## rhombohedral Fe₃Al₂ [R3̄m, rhombohedral]
r2SCAN+DMFT at 600 K with a fixed double counting, paramagnetic results
paramagnetic DMFT band gap: 0.0 eV
largest equal-time local moment ⟨m_z²⟩^(1/2) from dynamical mean-field theory (DMFT): 2.05 μ_B
maximum persistent local magnetic moment along one axis in the paramagnetic state (DMFT): 1.20 μ_B

## hexagonal YCo₂Ga₃ [P6/mmm, hexagonal], double counting: fixed, bands: r2scan, kelvin: 600
r2SCAN+DMFT at 600 K with a fixed double counting, paramagnetic results
paramagnetic DMFT band gap: 0.0 eV
effective mass enhancement from dynamical mean-field theory: 1.34
DMFT-calculated electronic heat capacity coefficient per f.u.: 17.7 mJ/(mol K²)
maximum persistent local magnetic moment along one axis in the paramagnetic state (DMFT): 0.23 μ_B
largest equal-time local moment ⟨m_z²⟩^(1/2) from dynamical mean-field theory (DMFT): 1.39 μ_B

## orthorhombic ScFe₆Ga₆ [Immm, orthorhombic], u: 6.6, j: 0.7, double counting: fixed, bands: pbesol, kelvin: 600
PBEsol+DMFT at 600 K with U = 6.6 eV, J = 0.7 eV and a fixed double counting, paramagnetic results
paramagnetic DMFT band gap: 0.0 eV
effective mass enhancement from dynamical mean-field theory: 3.15
DMFT-calculated electronic heat capacity coefficient per f.u.: 203.6 mJ/(mol K²)
maximum persistent local magnetic moment along one axis in the paramagnetic state (DMFT): 1.33 μ_B
largest equal-time local moment ⟨m_z²⟩^(1/2) from dynamical mean-field theory (DMFT): 2.08 μ_B

## rhombohedral V₃MoO₆ [R3, rhombohedral], double counting: fixed, bands: pbesol, kelvin: 600
PBEsol+DMFT at 600 K with a fixed double counting, paramagnetic results
paramagnetic DMFT band gap: 0.0 eV
maximum persistent local magnetic moment along one axis in the paramagnetic state (DMFT): 1.88 μ_B
largest equal-time local moment ⟨m_z²⟩^(1/2) from dynamical mean-field theory (DMFT): 2.24 μ_B

## L12 Fe₃Ga, double counting: fixed, bands: pbesol, kelvin: 600
PBEsol+DMFT at 600 K with a fixed double counting, paramagnetic results
paramagnetic DMFT band gap: 0.0 eV
maximum persistent local magnetic moment along one axis in the paramagnetic state (DMFT): 1.75 μ_B
largest equal-time local moment ⟨m_z²⟩^(1/2) from dynamical mean-field theory (DMFT): 2.31 μ_B

## Mn4C [Pm-3m]
PBEsol+DMFT at 600 K with a fixed double counting, paramagnetic results
paramagnetic DMFT band gap: 0.0 eV
largest equal-time local moment ⟨m_z²⟩^(1/2) from dynamical mean-field theory (DMFT): 4.00 μ_B
long-time local moment from DMFT: 3.90 μ_B

## monoclinic TiTaMo [C2/m, monoclinic]
r2SCAN+DMFT at 600 K with a fixed double counting, paramagnetic results
paramagnetic DMFT band gap: 0.0 eV
effective mass enhancement from dynamical mean-field theory: 1.09
DMFT-calculated electronic heat capacity coefficient per f.u.: 6.7 mJ/(mol K²)
largest equal-time local moment ⟨m_z²⟩^(1/2) from dynamical mean-field theory (DMFT): 1.69 μ_B
maximum persistent local magnetic moment along one axis in the paramagnetic state (DMFT): 0.12 μ_B

## triclinic Y₁₃Co₂ [P1̄, triclinic]
r2SCAN+DMFT at 600 K with a fixed double counting, paramagnetic results
paramagnetic DMFT band gap: 0.0 eV
effective mass enhancement from dynamical mean-field theory: 1.02
DMFT-calculated electronic heat capacity coefficient per f.u.: 56.3 mJ/(mol K²)
largest equal-time local moment ⟨m_z²⟩^(1/2) from dynamical mean-field theory (DMFT): 1.36 μ_B
maximum persistent local magnetic moment along one axis in the paramagnetic state (DMFT): 0.09 μ_B

## tetragonal Ti₆CN₂ [P4₂/mnm, tetragonal]
PBEsol+DMFT at 600 K with a fixed double counting, paramagnetic results
paramagnetic DMFT band gap: 0.0 eV
effective mass enhancement from dynamical mean-field theory: 1.17
DMFT-calculated electronic heat capacity coefficient per f.u.: 11.9 mJ/(mol K²)
DMFT local moment μ_loc (instantaneous): 1.572 μ_B
long-time local moment from DMFT: 0.09 μ_B

## triclinic ZnNi₉O₁₀ [P1̄, triclinic], double counting: following, bands: r2scan, kelvin: 600
r2SCAN+DMFT at 600 K with no U on the anions, paramagnetic results
paramagnetic DMFT band gap: 2.8 eV
maximum persistent local magnetic moment along one axis in the paramagnetic state (DMFT): 1.83 μ_B
largest equal-time local moment ⟨m_z²⟩^(1/2) from dynamical mean-field theory (DMFT): 1.87 μ_B

## rhombohedral Sr₂NiZn [R3m, rhombohedral], double counting: fixed, bands: r2scan, kelvin: 600
r2SCAN+DMFT at 600 K with a fixed double counting, paramagnetic results
paramagnetic DMFT band gap: 0.0 eV
effective mass enhancement from dynamical mean-field theory: 1.04
DMFT-calculated electronic heat capacity coefficient per f.u.: 5.7 mJ/(mol K²)
maximum persistent local magnetic moment along one axis in the paramagnetic state (DMFT): 0.02 μ_B
largest equal-time local moment ⟨m_z²⟩^(1/2) from dynamical mean-field theory (DMFT): 0.80 μ_B

## A15 V₃Pd
PBEsol+DMFT at 600 K with a fixed double counting, paramagnetic results
paramagnetic DMFT band gap: 0.0 eV
effective mass enhancement from dynamical mean-field theory: 1.40
DMFT-calculated electronic heat capacity coefficient per f.u.: 26.8 mJ/(mol K²)
largest equal-time local moment ⟨m_z²⟩^(1/2) from dynamical mean-field theory (DMFT): 1.96 μ_B
maximum persistent local magnetic moment along one axis in the paramagnetic state (DMFT): 0.40 μ_B
experimental value: band gap = 0 eV (A15, a metal, no gap)

## Fe5Si2B [I4/mcm]
PBEsol+DMFT at 600 K with a fixed double counting, paramagnetic results
paramagnetic DMFT band gap: 0.0 eV
effective mass enhancement from dynamical mean-field theory: 2.26
DMFT-calculated electronic heat capacity coefficient per f.u.: 70.0 mJ/(mol K²)
largest equal-time local moment ⟨m_z²⟩^(1/2) from dynamical mean-field theory (DMFT): 1.98 μ_B
maximum persistent local magnetic moment along one axis in the paramagnetic state (DMFT): 1.07 μ_B

## MnCo2Ga3 [P4/mmm], double counting: fixed, kelvin: 600
r2SCAN+DMFT at 600 K with a fixed double counting, paramagnetic results
paramagnetic DMFT band gap: 0.0 eV
maximum persistent local magnetic moment along one axis in the paramagnetic state (DMFT): 2.76 μ_B
largest equal-time local moment ⟨m_z²⟩^(1/2) from dynamical mean-field theory (DMFT): 3.13 μ_B

## monoclinic FeSiB [C2/m, monoclinic], double counting: fixed, kelvin: 600
r2SCAN+DMFT at 600 K with a fixed double counting, paramagnetic results
paramagnetic DMFT band gap: 0.0 eV

## tetragonal Nb₂Co [I4/mcm, tetragonal]
PBEsol+DMFT at 600 K with a fixed double counting, paramagnetic results
paramagnetic DMFT band gap: 0.0 eV
effective mass enhancement from dynamical mean-field theory: 1.14
DMFT-calculated electronic heat capacity coefficient per f.u.: 7.0 mJ/(mol K²)
largest equal-time local moment ⟨m_z²⟩^(1/2) from dynamical mean-field theory (DMFT): 1.74 μ_B
maximum persistent local magnetic moment along one axis in the paramagnetic state (DMFT): 0.09 μ_B